Simulation summary

DFT-PBEsol predicts that MgGa₂SiN₄ (space group I-42m, no. 121) (at 9 gigapascals) has a volume of 10.5 Å³/atom.
DFT-r2SCAN predicts that NiZnTe (space group F-43m, no. 216) has a volume of 17.6 Å³/atom.